Simulation summary

| compound | space group | case | experiment | method | theoretical band gap [eV] |
|---|---|---|---|---|---|
| ZrGeO4 | No. 65 | under uniaxial strain of +3% in the [100] direction | - | HSE06@PBE | 3.13 |
| Cs2NaAuCl6 | No. 139 | pressurized to 6 GPa | - | HSE06@PBE | 1.54 |
| ordered In0.5Ga0.5S0.5Se0.5 | - | 2D form, +1.5% equibiaxial in-plane strain | - | HSE06@PBE | 2.18 |
| BaPbF4 | No. 129 | - | - | revPBE+D3(BJ) | 4.20 |
| ordered Zr0.25Ti0.75O2 | No. 10 | -2% (010) biaxial strain | - | DFT-LDA | 1.89 |
| LaYTa2O8 | No. 3 | - | - | DFT (PBE) | 3.99 |
| ordered HgS0.25Se0.75 | No. 6 | - | - | r2SCAN+D3(BJ) | 0.00 |
| B2 CoAl | - | uniaxial strain ∥ [111]: +2%, transverse dimensions constant | unstrained CoAl (Pm-3m): band gap = 0 eV (metallic, no gap) | LDA (VWN) | 0.00 |